Simulation summary

Compound & System & Method & Remark & Result \\
\hline
amorphous Al2O3 with 7.2×10¹⁴ OH/cm² & reaction Ru(C6H6)(chd) → Ru(C6H6)* + chd (with further changes of bonds; Ru(C6H6)(chd) = (benzene)(1,3-cyclohexadiene)ruthenium), supercell area 1.11 nm², p_gas = 10 Pa & transition-state theory on HSE06-D3(BJ)//r2SCAN+rVV10 & r2SCAN+rVV10 missed its lab check on sticking probabilities; a lower path may exist; crowded by its periodic images; includes a surface proton's move; one patch of a glass that a learned potential made; other bonds change too; the slab has a lower form; with estimated vibrations & log10[k(250 °C)/s⁻¹] for the adsorbed precursor state reacting -11.4 \\
amorphous Ta2O5 with 4.7 OH per nm² & reaction Ru(tmm)(CO)3 → Ru(tmm)(CO)2* + CO (Ru(tmm)(CO)3 = tricarbonyl(trimethylenemethane)ruthenium) at a full inhibitor layer of aniline (bound by aniline + OH* → C6H6N* + H2O; 3.9 per nm²), less one molecule per cell,, 1.27 nm² cell, gas at 10 Pa & transition-state theory on rev-vdW-DF2//r2SCAN+rVV10 & not checked against measurements; one patch of a glass that a learned potential made; the slab has a lower form; with estimated vibrations & log10[k(250 °C)/s⁻¹] for the adsorbed precursor state reacting -5.7 \\
methylated a-SiO2 (SiOCH model) with 2.8 Si-CH3 and 1.4 OH per nm² & reaction O-[C10H23Si]* + Ru(EtCp)2 → O-Ru(EtCp)* + [C10H23Si]EtCp (Ru(EtCp)2 = bis(ethylcyclopentadienyl)ruthenium) at a full inhibitor layer of (dimethylamino)dimethyl(octyl)silane (bound by SiMe2(nOct)(NMe2) + H* → SiC10H23* + C2H7N; 0.7 per nm²), supercell area 1.45 nm², p_gas = 10 Pa & transition-state theory on ωB97M-V//r2SCAN+rVV10 & not checked against measurements; a higher saddle may lie on the way; from a constrained structure, not a true saddle; one patch of a glass that a learned potential made; the slab may have a lower form; with estimated vibrations & log10[k(250 °C)/s⁻¹] for the adsorbed precursor state reacting -22.2 \\
a-Si3N4 surface bearing 4.3 NH2 groups and 4.3 NH groups per nm² & reaction [C2H3O2]* + Ti(NMe2)4 → NMe2* + [C2H3O2]Ti(NMe2)3 (Ti(NMe2)4 = tetrakis(dimethylamido)titanium) at a full inhibitor layer of acetic acid (bound by AcOH + NH2* → C2H3O2* + NH3; 4.3 per nm²), less one molecule per cell,, supercell area 1.16 nm², p_gas = 10 Pa & transition-state theory on rev-vdW-DF2//r2SCAN+rVV10 & not checked against measurements; its edge-sharing tetrahedra may be unusually reactive; one patch of a glass that a learned potential made; the slab has a lower form; with estimated vibrations & log10[k(250 °C)/s⁻¹] for the adsorbed precursor state reacting -16.5 \\
amorphous HfO2 with 6.7×10¹⁴ OH/cm² & reaction O-H* + Hf(MeCp)2Me2 → O-Hf(MeCp)Me2* + MeCpH (Hf(MeCp)2Me2 = dimethylbis(methylcyclopentadienyl)hafnium) at a full inhibitor layer of butanethiol (bound by BuSH + OH* → C4H9S* + H2O; 3.3 per nm²), less one molecule per cell,, supercell area 1.19 nm², p_gas = 10 Pa & transition-state theory on rev-vdW-DF2//r2SCAN+rVV10 & not checked against measurements; an unconfirmed saddle; one patch of a glass that a learned potential made; with estimated vibrations & log10[k(250 °C)/s⁻¹] for the adsorbed precursor state reacting -1.0 \\
bare W(110) & reaction MoCl5 → MoCl4* + Cl* at a full inhibitor layer of butylamine (bound by BuNH2 → C4H10N* + ½ H2; 6.1 per nm²), less one molecule per cell,, 1.48 nm² cell, gas at 10 Pa & transition-state theory on optB88-vdW//r2SCAN+rVV10 & not checked against measurements; from a constrained structure, not a true saddle; other bonds change too; the adsorbed precursor is ionized, so this holds only at about one per cell; the inhibitors move aside, over an unknown barrier; the top may be a constrained point on the way into the layer; with estimated vibrations & log10[k(400 °C)/s⁻¹] for the adsorbed precursor state reacting 3.5 \\
bare Ru(0001) slab & reaction Ru(chd)(CO)3 → Ru(chd)(CO)3* (between the inhibitors; Ru(chd)(CO)3 = tricarbonyl(1,3-cyclohexadiene)ruthenium) at a full inhibitor layer of butanal (bound by butanal → C4H7O* + ½ H2; 3.8 per nm²), less one molecule per cell,, supercell area 1.57 nm², p_gas = 10 Pa & transition-state theory on optB88-vdW//r2SCAN+rVV10 & not checked against measurements; from a constrained structure, not a true saddle; the inhibitors move aside, over an unknown barrier; the top may be a constrained point on the way into the layer; with estimated vibrations & log10[k(250 °C)/s⁻¹] for the adsorbed precursor state reacting 5.1 \\